First-principles data

| compound | space group | case | theory | remark | ionization energy [eV] | lab value |
|---|---|---|---|---|---|---|
| orthorhombic ordered Mg$_{0.5}$Hg$_{0.5}$S | Pmc2$_1$, no. 26 | (010) facet, 14.0 Å film | r2SCAN+rVV10 | - | 6.46 | - |
| tin platinum sulfide SnPt$_3$S$_8$ | - | neutral vacant S site (site 2 of 4) in a sheet, 36-atom cell | HSE03+SOC | - | 6.19 | - |
| monoclinic BiInSb$_2$Te$_6$ | Pm, no. 6 | freestanding sheet, 1 layer | r2SCAN+D3(BJ) | doubtful | 5.17 | - |
| tetragonal aluminum nitride (AlN) | P4$_2$/mnm, no. 136 | (110) facet, 16.8 Å film | DFT-r2SCAN | - | 5.81 | AlN (P63mc): ionisation energy 9.5 eV (air-exposed epitaxial film, unchanged after sputter and anneal, synchrotron ARUPS) |